Computed values

Formula, Symmetry, System, Theory, Result
Pb2CdBeTe4, P3m1, -, hybrid DFT (HSE06), formation enthalpy -0.31 eV per atom
PtPd7, Cmmm, -1.5% uniaxial strain along [001], DFT (r2SCAN), longest Pd–neighbour distance in the first coordination sphere 2.794 Å; average lateral strain 0.675 %
CV2, P-3m1, +1.2% uniaxial strain along [0001], HISS, N(E) within ~0.2 eV of EF 0.301 states/eV per atom; Fermi-surface average of vF 3.034 10⁵ m/s; strain energy 2.610 meV/atom; σ_uniaxial (tensile > 0) 6.299 GPa
NbSiSe, P4/nmm, -, r2SCAN+rVV10, mean atomic volume 18.4 Å³/atom
HfFePd6, P4/mmm, -, hybrid DFT (HSE06), total magnetic moment per atom 0.56 μB/atom
Mg5Ag6Pb, Immm, -, HISS, N(E) within ~0.4 eV of EF 0.220 states/eV per atom
Hf2TaCo9, R-3m, -, rMS-RPBEl, N(E) within ~0.4 eV of EF 1.321 states/eV per atom
FrAgCu2S2, C2/m, -, DFT-PBEsol, calculated minimum direct energy gap 1.766 eV
Ba2UMnS6, Fm-3m, -, DFT (r2SCAN), total magnetic moment per atom 0.50 μB/atom
Ca2AgSbS4, Cmmm, -, MACE-MPA-0 (machine-learned potential), mean atomic volume 22.7 Å³/atom
Sc5SnTe4, I4/m, -, DFT-PBEsol, formation enthalpy -1.09 eV per atom
Mg2Cd2S3Se, R3m, on the lattice of Mg2Zn2S3Se, DSH, calculated minimum direct energy gap 3.799 eV; median of the optical transition energies 8.587 eV